{"compound": "bare Ir(111)", "system": "surface Ir atom (bonded to 9 Ir, and to Cl and Ta of the adsorbate; 0.1 Å above the adsorbate-free surface's top heavy atom; one of 2 alike) beside intact adsorbed TaCl5, coverage 0.98 per nm²", "method": "r2SCAN ΔSCF on r2SCAN+rVV10 geometries", "remark": "its lab check passed, but had no case like this", "core-level Ir 4f7/2 binding energy (from the Fermi level, calibrated to one measured line) [eV]": 60.55, "core-level Ir 4f7/2 binding-energy shift (relative to the substrate's own line) [eV]": -0.26, "initial-state part of the Ir 4f7/2 shift (relative to the substrate's own line) [eV]": -0.30, "final-state (screening) part of the Ir 4f7/2 shift (relative to the substrate's own line) [eV]": 0.04}